First-principles data

fluorinated m-ZrO2(-111) with 18.0 F/nm², ligand transfer F* + AlCl(CH3)2 → CH3* + AlFCl(CH3), which hands CH3 to a top Zr atom (originally bonded to 5 F and 3 O; already with 2 CH3 in place of as many F), 1.33 nm² slab cell / r²SCAN+rVV10 (remark: the starting surface has a lower form; the surface is metastable, as it has a lower form) / zero-point energy correction to the activation barrier, relative to the adsorbed state: 0.02 eV / zero-point correction to the apparent activation barrier, measured from the separated reactants: 0.07 eV / ΔZPE of adsorption before reaction: 0.05 eV